Simulation summary

CuInSe2 (space group Ima2), C2 site ordering by r²SCAN → energy relative to the ordered P-4m2 structure 29.14 meV atom⁻¹